Ba2NiCu in R3m, (11-20) surface, 6.4 Å film by PBEsol => surface energy σ 0.58 J m⁻²
Sn₄GeS₅Se₅, Se_S× (site 4 of 5) in a sheet, 30-site supercell by PBEsol (remark: doubtful) => ionization potential 6.16 eV
Fe2Sn13 in P-1 by HSE06 => mean density of states in a window of roughly ±0.4 eV centred on EF 0.350 states/eV per atom
rhombohedral K₂SnTeO₆ in #146, V_K× (site 2 of 2), 40-site supercell by PBEsol => net spin magnetic moment per cell 1 Bohr magnetons, maximum spin magnetic moment on a single atom 0.064 Bohr magnetons